Simulation summary

HSE06 ΔSCF on r2SCAN+rVV10 geometries run on α-cristobalite SiO₂(101) surface with 4.9 single silanol groups per nm², C atom (in C4H13MoN2; bonded to 3 H and N; 1.8 Å above the adsorbate-free surface's top heavy atom; one of 2 alike) of the adsorbed product of the step O-Mo(NMe2)3* → O-MoH(NMe2)2* + MeN=CH2 (earlier: Mo(NMe2)4 binds at O-H and loses NMe2 as HNMe2), adsorbed at an areal density of 0.61/nm² (remark: its lab check passed, but had no case like this; not fully relaxed in its magnetic state; the product may have lower forms) finished: C 1s binding energy (referenced to the vacuum level of the adsorbate-free surface, calibrated to one measured line) = 290.84 eV